Calculated properties

* SmMo2O7F (P2/c): r2SCAN meta-GGA distance to the next valence band 0.00 eV
* monoclinic ThSn2O6 (C2/m): r2SCAN meta-GGA distance to the next valence band 0.11 eV
* monoclinic GeSCl (Cm): r²SCAN+rVV10 distance to the next valence band 0.77 eV
* Lu2(SO4)3 (R-3c): r2SCAN meta-GGA distance to the next valence band 0.00 eV
* monoclinic C11H22INO2 (P2_1): r²SCAN+rVV10 distance to the next valence band 0.00 eV
* orthorhombic Cs2CN2 (Immm): r²SCAN+rVV10 distance to the next valence band 0.39 eV
* monoclinic ZrP2O7 (P2_1/c): r2SCAN meta-GGA distance to the next valence band 0.00 eV
* trigonal TlMgInBr6 (P312): r²SCAN+rVV10 distance to the next valence band 0.65 eV